With LAK, we obtain for tetragonal Sr2TiMnO6 (space group P4/mmm) (uniaxially strained by +1% along [100]) (remark: not the ground state) a maximum local spin moment of 2.715 Bohr magnetons.